ScZrW4 (space group No. 216) by r²SCAN => formation energy -0.03 eV/atom